DFT results

With HSE06, we obtain for BaSCl [C2/m] a ΔH_f of -2.07 eV atom⁻¹.
Calculations on Rb2SiH5F [I4mm] with r2SCAN yield a volume per atom of 15.2 Å3/atom.